Simulation summary

RPBE//rev-vdW-DF2 predicts that the dissociation step *RhH(CO) → *RhH + *CO on the (111) facet of Rh has an activation energy from the adsorbed reactant of 0.19 eV.

optB88-vdW//rev-vdW-DF2 predicts that the reaction Mo((CH3)3CN)2(N(CH3)2)2* → Mo((CH3)3CN)2(CH3NCH2)(N(CH3)2)* + H* on Mo(110) precovered with 4.6 NH per nm² (simulation cell of 1.75 nm² in the surface plane) (remark: the same calculation in rev-vdW-DF2 missed its lab check on clean surfaces' barriers) has an activation energy from the adsorbed reactant of 0.51 eV, an ETS relative to the gas-phase reactant of -3.07 eV and a transition-state energy relative to that on the clean surface, both referenced to the gas phase of 1.13 eV.

r²SCAN+rVV10//rev-vdW-DF2 predicts that the reaction cyclo[CCHCHCHCH]* → cyclo[CCCHCHCH]* + H* on Ru(10-11) (remark: the same calculation in rev-vdW-DF2 missed its lab check) has an activation energy from the adsorbed reactant of 0.61 eV.

RPBE//rev-vdW-DF2 predicts that the dissociation step *CH3OH → *CH3 + *OH on the (211) facet of Ir has an activation energy from the adsorbed reactant of 1.60 eV and an ETS relative to the gas-phase reactant of 1.33 eV.